Crystal, Space group, System, Theory, Result
ZnSn(SO4)2, R-3, 119Sn Mössbauer spectrum, r2SCAN, isomer shift at Sn nuclei (CaSnO3 or SnO2 standard) 4.68 mm/s; quadrupole splitting ΔEQ of Sn -0.20 mm/s; Vzz at the Sn nucleus 2.44 ×10²¹ V/m²; electric field gradient asymmetry η at the tin nucleus 0.00
olivine-type SnMg2Se4, -, Sn-119 Moessbauer spectrometry, r2SCAN+rVV10, isomer shift at Sn nuclei (CaSnO3 or SnO2 standard) 1.55 mm/s; quadrupole splitting ΔEQ of Sn 0.22 mm/s; Vzz at the Sn nucleus -2.49 ×10²¹ V/m²; electric field gradient asymmetry η at the tin nucleus 0.61
orthorhombic LaAgSnSe3 (lanthanum silver tin selenide), "Pnma, orthorhombic", Sn-119 Moessbauer spectrometry, r2SCAN+rVV10, isomer shift at Sn nuclei (CaSnO3 or SnO2 standard) 3.75 mm/s; quadrupole splitting ΔEQ of Sn 0.52 mm/s; Vzz at the Sn nucleus -6.17 ×10²¹ V/m²; electric field gradient asymmetry η at the tin nucleus 0.32
hexagonal intermetallic Hf5GaSn3, "P6_3/mcm, hexagonal", Sn-119 Moessbauer spectrometry, r2SCAN, isomer shift at Sn nuclei (CaSnO3 or SnO2 standard) 1.62 mm/s; quadrupole splitting ΔEQ of Sn 0.70 mm/s; Vzz at the Sn nucleus -7.61 ×10²¹ V/m²; electric field gradient asymmetry η at the tin nucleus 0.83
Tl2HgSnTe4, I-42m, 119Sn Mössbauer spectrum, r2SCAN+rVV10, isomer shift at Sn nuclei (CaSnO3 or SnO2 standard) 1.93 mm/s; quadrupole splitting ΔEQ of Sn -0.06 mm/s; Vzz at the Sn nucleus 0.78 ×10²¹ V/m²; electric field gradient asymmetry η at the tin nucleus 0.00
monoclinic SnWF6 (tin tungsten fluoride), "C2/c, monoclinic", Sn-119 Moessbauer spectrometry, r2SCAN, isomer shift at Sn nuclei (CaSnO3 or SnO2 standard) 3.98 mm/s; quadrupole splitting ΔEQ of Sn 1.31 mm/s; Vzz at the Sn nucleus -15.6 ×10²¹ V/m²; electric field gradient asymmetry η at the tin nucleus 0.28
Rh2GaSn, P4/mmm, 119Sn Mössbauer spectrum, r2SCAN, isomer shift at Sn nuclei (CaSnO3 or SnO2 standard) 1.58 mm/s; quadrupole splitting ΔEQ of Sn 0.91 mm/s; Vzz at the Sn nucleus -11.0 ×10²¹ V/m²; electric field gradient asymmetry η at the tin nucleus 0.00
cubic intermetallic Ba2MgSn, "Fm-3m, cubic", Sn-119 Moessbauer spectrometry, r2SCAN, isomer shift at Sn nuclei (CaSnO3 or SnO2 standard) 2.10 mm/s; quadrupole splitting ΔEQ of Sn 0.00 mm/s
TlAuSnTe2, P2/c, 119Sn Mössbauer spectrum, r2SCAN+rVV10, isomer shift at Sn nuclei (CaSnO3 or SnO2 standard) 2.97 mm/s; quadrupole splitting ΔEQ of Sn -1.09 mm/s; Vzz at the Sn nucleus 13.0 ×10²¹ V/m²; electric field gradient asymmetry η at the tin nucleus 0.28
cubic La3SnC (lanthanum tin carbide), "Pm-3m, cubic", Sn-119 Moessbauer spectrometry, r2SCAN, isomer shift at Sn nuclei (CaSnO3 or SnO2 standard) 1.78 mm/s; quadrupole splitting ΔEQ of Sn 0.00 mm/s
Y3ZnGa3Sn2, P-62m, 119Sn Mössbauer spectrum, r2SCAN, isomer shift at Sn nuclei (CaSnO3 or SnO2 standard) 1.85 mm/s; quadrupole splitting ΔEQ of Sn 1.31 mm/s; Vzz at the Sn nucleus -15.8 ×10²¹ V/m²; electric field gradient asymmetry η at the tin nucleus 0.00
La2Au4Al3Sn, P-4m2, 119Sn Mössbauer spectrum, r2SCAN, isomer shift at Sn nuclei (CaSnO3 or SnO2 standard) 1.68 mm/s; quadrupole splitting ΔEQ of Sn 0.72 mm/s; Vzz at the Sn nucleus -8.64 ×10²¹ V/m²; electric field gradient asymmetry η at the tin nucleus 0.00
monoclinic Tl2Sn2S5 (thallium tin sulfide), "C2/c, monoclinic", Sn-119 Moessbauer spectrometry, r2SCAN+rVV10, isomer shift at Sn nuclei (CaSnO3 or SnO2 standard) 1.25 mm/s; quadrupole splitting ΔEQ of Sn 0.42 mm/s; Vzz at the Sn nucleus -4.92 ×10²¹ V/m²; electric field gradient asymmetry η at the tin nucleus 0.37
hexagonal intermetallic ThRhSn, "P-62m, hexagonal", Sn-119 Moessbauer spectrometry, r2SCAN, isomer shift at Sn nuclei (CaSnO3 or SnO2 standard) 1.71 mm/s; quadrupole splitting ΔEQ of Sn -0.69 mm/s; Vzz at the Sn nucleus 8.24 ×10²¹ V/m²; electric field gradient asymmetry η at the tin nucleus 0.28
Y6SnSb5, C2/m, 119Sn Mössbauer spectrum, r2SCAN+rVV10, isomer shift at Sn nuclei (CaSnO3 or SnO2 standard) 1.96 mm/s; quadrupole splitting ΔEQ of Sn -0.13 mm/s; Vzz at the Sn nucleus 1.57 ×10²¹ V/m²; electric field gradient asymmetry η at the tin nucleus 0.03
monoclinic intermetallic In5Ga6Sn, "C2/m, monoclinic", Sn-119 Moessbauer spectrometry, r2SCAN, isomer shift at Sn nuclei (CaSnO3 or SnO2 standard) 2.70 mm/s; quadrupole splitting ΔEQ of Sn -0.48 mm/s; Vzz at the Sn nucleus 5.75 ×10²¹ V/m²; electric field gradient asymmetry η at the tin nucleus 0.18
GaSnBrCl4, C2/m, 119Sn Mössbauer spectrum, r2SCAN+rVV10, isomer shift at Sn nuclei (CaSnO3 or SnO2 standard) 4.06 mm/s; quadrupole splitting ΔEQ of Sn 1.16 mm/s; Vzz at the Sn nucleus -12.8 ×10²¹ V/m²; electric field gradient asymmetry η at the tin nucleus 0.76
tetragonal intermetallic BaPdInSn2, "I4mm, tetragonal", Sn-119 Moessbauer spectrometry, r2SCAN, isomer shift at Sn nuclei (CaSnO3 or SnO2 standard) 2.19 mm/s; quadrupole splitting ΔEQ of Sn -1.46 mm/s; Vzz at the Sn nucleus 16.6 ×10²¹ V/m²; electric field gradient asymmetry η at the tin nucleus 0.59
triclinic KSn2VCl8 (potassium tin vanadium chloride), "P-1, triclinic", Sn-119 Moessbauer spectrometry, r2SCAN+rVV10, isomer shift at Sn nuclei (CaSnO3 or SnO2 standard) 3.96 mm/s; quadrupole splitting ΔEQ of Sn 0.76 mm/s; Vzz at the Sn nucleus -8.94 ×10²¹ V/m²; electric field gradient asymmetry η at the tin nucleus 0.38
tetragonal RbSn2Cl5 (rubidium tin chloride), "I4/mcm, tetragonal", Sn-119 Moessbauer spectrometry, r2SCAN+rVV10, isomer shift at Sn nuclei (CaSnO3 or SnO2 standard) 4.01 mm/s; quadrupole splitting ΔEQ of Sn -1.29 mm/s; Vzz at the Sn nucleus 14.3 ×10²¹ V/m²; electric field gradient asymmetry η at the tin nucleus 0.76
cubic intermetallic LiNbRuSn, "F-43m, cubic", Sn-119 Moessbauer spectrometry, r2SCAN, isomer shift at Sn nuclei (CaSnO3 or SnO2 standard) 1.32 mm/s; quadrupole splitting ΔEQ of Sn 0.00 mm/s
tetragonal intermetallic Ag2AlSn, "P4/mmm, tetragonal", Sn-119 Moessbauer spectrometry, r2SCAN, isomer shift at Sn nuclei (CaSnO3 or SnO2 standard) 2.69 mm/s; quadrupole splitting ΔEQ of Sn -0.78 mm/s; Vzz at the Sn nucleus 9.38 ×10²¹ V/m²; electric field gradient asymmetry η at the tin nucleus 0.00
tetragonal Ni6SnAs (nickel tin arsenide), "P4/mmm, tetragonal", Sn-119 Moessbauer spectrometry, r2SCAN, isomer shift at Sn nuclei (CaSnO3 or SnO2 standard) 1.40 mm/s; quadrupole splitting ΔEQ of Sn -0.09 mm/s; Vzz at the Sn nucleus 1.10 ×10²¹ V/m²; electric field gradient asymmetry η at the tin nucleus 0.00
Y3Rh9Sn3As2, P-62m, 119Sn Mössbauer spectrum, r2SCAN, isomer shift at Sn nuclei (CaSnO3 or SnO2 standard) 1.45 mm/s; quadrupole splitting ΔEQ of Sn -0.02 mm/s; Vzz at the Sn nucleus 0.175 ×10²¹ V/m²; electric field gradient asymmetry η at the tin nucleus 0.90